First-principles data

When CsSnH in Ama2 is calculated with GGA-PBEsol, the formation energy is -0.23 eV/atom.

We ran GGA-PBEsol on Al7P3Bi2Sb2 in R3m and found that its formation energy is -0.15 eV/atom.

We ran r2SCAN+D3(BJ) on ScNaS2 in R-3m (remark: doubtful: it includes the strain energy of another functional's geometry) and found that its formation energy is -1.81 eV/atom.

We ran PET-OMat-S (machine-learned potential) on PrNi2SiGe in Cmcm (remark: not the ground state) and found that its formation energy is -0.74 eV/atom.

When CuAgCdSnSe4 in I-4 is calculated with GGA-PBEsol, the formation energy is -0.32 eV/atom.

When Sr2GaO4 in I4/mmm is calculated with DFT-LDA, the formation energy is -2.62 eV/atom.

We ran r2SCAN+rVV10 on beta-WSnO4 and found that its formation energy is -2.02 eV/atom. Experiment gives WSnO4 (phase not stated) a formation enthalpy of -1163 kJ/mol (298 K).

When MgIn2S4 in I-42m is calculated with AM05 (remark: doubtful: it includes the strain energy of another functional's geometry), the formation energy is -0.74 eV/atom.

We ran DFT-LDA on In7P2As3Sb2 in R3m (remark: doubtful: it includes the strain energy of another functional's geometry) and found that its formation energy is -0.15 eV/atom.

When KBa2O6At in R-3 is calculated with r²SCAN, the formation energy is -1.83 eV/atom.

When CsNaZn2P2 in P-3m1 is calculated with GGA-PBEsol, the formation energy is -0.41 eV/atom.

When YCuGa2Al4 in P4/mmm is calculated with SCAN+rVV10, the formation energy is -0.40 eV/atom.

When TaZrCrRu in P4mm is calculated with WC, the formation energy is -0.25 eV/atom.

We ran DFT-LDA on TiHfTaGe6 in P2 (remark: doubtful: it includes the strain energy of another functional's geometry) and found that its formation energy is -0.46 eV/atom.

We ran r²SCAN on Y2RhCdAl4 in Amm2 and found that its formation energy is -0.62 eV/atom.

We ran GGA-PBEsol on InAl2GaN2Sb2 in Pm and found that its formation energy is -0.22 eV/atom.

We ran SCAN+rVV10 on AlGaSeS in Pm (remark: doubtful: the cell isn't fully relaxed) and found that its formation energy is -0.83 eV/atom.

When In5P2As3 in Cm is calculated with PET-OMAD-S (machine-learned potential), the formation energy is -0.20 eV/atom.

When Y2Pt2Sn in Immm is calculated with HSE, the formation energy is -1.25 eV/atom.

We ran PET-OMat-S (machine-learned potential) on Rb2Cu2HfS4 in C222 and found that its formation energy is -1.08 eV/atom.

We ran r²SCAN on InBP2 in Pmc21 and found that its formation energy is -0.12 eV/atom.

When Ti3Te in P63/mmc is calculated with OFR2, the formation energy is -0.29 eV/atom.

We ran r²SCAN on Pb2CuS3 in Immm and found that its formation energy is -0.46 eV/atom.

When Ti4HfC4 in I4/m is calculated with optB88-vdW (remark: doubtful: it includes the strain energy of another functional's geometry), the formation energy is -0.93 eV/atom.